Computed values

GGA-PBEsol run on CsHS3 (#4) finished: Debye temperature (elastic) = 143.8 K
optB88-vdW run on NaBaSeF (#129) finished: electron effective mass m* = 0.32 mₑ